When a Ba vacancy defect (Vac_Ba) in Ba2Cu2Cd2S5 [C2/m, No. 12] is calculated with HSE, the trap level Et − Ev (-1/-2) is 0.48 eV and the trap depth Ec − Et (-1/-2) is 1.71 eV. When a Cd vacancy defect (Vac_Cd) in ordered CdSiAs0.5P1.5 [C2, No. 5] is calculated with DD-RSH-CAM, the trap level Et − Ev (-1/-2) is 0.57 eV and the trap depth Ec − Et (-1/-2) is 1.36 eV. We ran r²SCAN on the (010) surface of ZnBeSe2 [Pna21] (ending in Se over ZnBe, pattern: 1 of 2 that end so) and found that its outward shift δz of outer Se atoms with respect to mid-slab is 0.12 Å. When the fluorite CaF2(110) surface (CaF2 termination above CaF2) is calculated with r²SCAN, the energy of occupied surface states above the valence band maximum is 0.54 eV and the isotropic part of the surface stress tensor (positive for tension) is 0.7 N/m. When the SrCu2S2(100) surface [Pnma, No. 62] (S termination above 2 Sr, from the bulk band edges) is calculated with HSE, the electron affinity χ is 2.18 eV. We ran r2SCAN with HSE06 band edges on Sb on Ge's site in Zn2GeSiP4 [I-4] (in the growth that favours it most) and found that its formation energy E_f of the defect with charge +1 for a Fermi level at the top of the valence band is 0.24 eV, its formation energy E_f of the defect with charge 0 for a Fermi level at the top of the valence band is 1.76 eV and its formation energy E_f of the defect with charge -1 for a Fermi level at the top of the valence band is 3.57 eV. We ran r2SCAN with HSE06 band edges on a Na vacancy defect (Vac_Na) in Na2Ge3P3 [C2/m, No. 12] (site 4i at 0.17 0 0.36, in the growth that favours it most) (remark: further charges may be stable) and found that its formation energy E_f of the defect with charge 0 for a Fermi level at the top of the valence band is 1.02 eV and its formation energy E_f of the defect with charge -1 for a Fermi level at the top of the valence band is 1.27 eV. When Mg vacancy in LaMg3Bi3 [R-3] (in the growth that favours it most) is calculated with r2SCAN+rVV10 with HSE06 band edges, the defect formation energy at mid-gap is 0.93 eV.